rhombohedral SnP2Se3S3 in R3 by r2SCAN and r2SCAN+rVV10 → static k value 11.2
monoclinic Ag3MnF7 in Cm by r2SCAN+U (remark: may be too low, without LO-TO splitting) → ω_max 563 cm-1
Ba3GeS5 in Pnma by DFT-HSE06 → electronic dielectric constant 4.81, refr. index 2.19, optical anisotropy Δn 0.031, reflectance R (hν < E_g) 0.140, electronic polarizability volume 32.9 Å³ per formula unit
tetragonal Ra2H2Te in I4/mmm by r2SCAN+rVV10 → average on-site IFC (Ra) 66 N/m, average on-site IFC (H) 34 N/m, average on-site IFC (Te) 47 N/m
trigonal SrPtTeO6 in P312 by DFT-r2SCAN → atomic volume 14.2 Å3/atom
tetragonal ordered Mg0.2Hg0.8Te in I-4m2 by HSE06 with spin–orbit coupling → relaxation-time-normalized electrical conductivity of the undoped crystal at room temperature 0.014 ×10¹⁸ per Ω m s, relaxation-time-normalized electrical conductivity of the undoped crystal at 600 K 0.27 ×10¹⁸ per Ω m s, relaxation-time-normalized electrical conductivity of the undoped crystal at 900 K 0.85 ×10¹⁸ per Ω m s
HoCuGe in P63/mmc, holes by r2SCAN with spin–orbit coupling (remark: The undoped crystal's own electrons and holes change the coefficient by 10 μV/K or more up to 10²¹ per cm³ at 300 K, up to 10²¹ at 600 K and up to 10²¹ at 900 K, and the second set's often at heavier doping and lower temperature too. Those values, of which some even have their sign reversed, hang on the overlap, and on giving electrons and holes the same relaxation time. r2SCAN can close a real gap. In the DFT code and without spin-orbit coupling, HSE06 gives these bands no gap) → S at carrier concentration 1e+18 cm⁻³ and T = 300 K -13 uV/K, S at carrier concentration 1e+19 cm⁻³ and T = 300 K -13 uV/K, S at carrier concentration 1e+20 cm⁻³ and T = 300 K -13 uV/K, S at carrier concentration 1e+21 cm⁻³ and T = 300 K -9 uV/K
trigonal potassium pentavanadate in P31m, electrons by HSE06 with spin–orbit coupling → S at carrier concentration 1e+18 cm⁻³ and T = 600 K -749 uV/K, S at carrier concentration 1e+19 cm⁻³ and T = 600 K -551 uV/K, S at carrier concentration 1e+20 cm⁻³ and T = 600 K -353 uV/K, S at carrier concentration 1e+21 cm⁻³ and T = 600 K -158 uV/K
orthorhombic ordered SnSe0.5S0.5 in Pmn21, holes by HSE06 with spin–orbit coupling → S at carrier concentration 1e+18 cm⁻³ and T = 300 K 496 uV/K, S at carrier concentration 1e+19 cm⁻³ and T = 300 K 298 uV/K, S at carrier concentration 1e+20 cm⁻³ and T = 300 K 107 uV/K, S at carrier concentration 1e+21 cm⁻³ and T = 300 K 23 uV/K
orthorhombic PtOF2 in Pca21 by r2SCAN with spin–orbit coupling (remark: The undoped crystal's own electrons and holes change the coefficient by 10 μV/K or more up to 10¹⁸ per cm³ at 600 K and up to 10²⁰ at 900 K, and the second set's often at heavier doping and lower temperature too. Those values, of which some even have their sign reversed, hang on the gap, and on giving electrons and holes the same relaxation time. r2SCAN usually makes a gap too narrow. HSE06 gives these bands a gap of 2.24 eV; The holes are so heavy that they may hop rather than move in bands, which the calculation assumes) → equilibrium electron-hole pair density of the undoped crystal at 600 K 1.5e+17 per cm³, equilibrium electron-hole pair density of the undoped crystal at 900 K 4.5e+18 per cm³
monoclinic potassium iron disulfide in C2/c by r2SCAN and HSE06 → centre of the most intense infrared absorption band 310 cm-1, highest infrared intensity among the vibrational modes 348 km/mol, total integrated IR intensity 724 km/mol, ω_LO,max 401 cm-1
rhombohedral Ba7Mn(BO3)6 in R-3 by r2SCAN+U and HSE06 → static k value 12.2
Ag2InAlTe4 in I-4 by r2SCAN with spin–orbit coupling (remark: The undoped crystal's own electrons and holes change the coefficient by 10 μV/K or more up to 10¹⁸ per cm³ at 900 K, and the second set's often at heavier doping and lower temperature too. Those values hang on the gap, and on giving electrons and holes the same relaxation time. r2SCAN usually makes a gap too narrow. HSE06 gives these bands a gap of 1.32 eV) → Seebeck coefficient at zero doping and T = 600 K -516 uV/K, Seebeck coefficient at zero doping and T = 900 K -327 uV/K
tetragonal Ce2CdO2Se2 in P42/nmc, 300 K by DFT-r2SCAN → grain-interior phonon thermal conductivity parallel to a at 100 nm grain size 4.3 W m⁻¹ K⁻¹, lattice thermal conductivity along the b axis within a single 100 nm grain 4.3 W m⁻¹ K⁻¹, κ_L ∥ c (within one 100 nm grain) 0.76 W m⁻¹ K⁻¹
rhombohedral Ag6CrF12 in R-3 by DFT-r2SCAN → root-mean-square displacement of Ag along one axis at 298 K 0.136 Å, root-mean-square displacement of Cr along one axis at 298 K 0.111 Å, root-mean-square displacement of F along one axis at 298 K 0.172 Å
Ba2SnTe2S2 in P21/m by r2SCAN and r2SCAN+rVV10 → electronic dielectric constant 6.15, ε_ion 6.62, refr. index 2.48, optical anisotropy Δn 0.263, reflectance R (hν < E_g) 0.181, electronic polarizability volume 35.1 Å³ per formula unit